Computed values

β1-K2ThF6 by SevenNet-0 (machine-learned potential) => elastic stiffness constant C44 12.70 GPa, polycrystalline Poisson's ratio ν (Hill average) 0.318, polycrystalline longitudinal elastic wave velocity v_l 3.705 km/s, speed of sound (shear waves, polycrystal) 1.915 km/s, Debye temperature from elastic constants 250.5 K